First-principles data

We ran DFT-HSE06 on HfBe2 [P6/mmm] (remark: without LO-TO splitting) and found that its highest zone-center phonon is 618 cm⁻¹. When orthorhombic PtSi is calculated with DFT-PBEsol, the elastic Debye temperature is 335.7 K.